Computed values

We ran GGA-PBE on Ga2AlInSb4 (Pm) (remark: doubtful: it includes the strain energy of another functional's geometry) and found that its excess enthalpy over a mechanical mixture of R3m GaAlSb2 and R3m GaInSb2 is 3.777 meV atom⁻¹.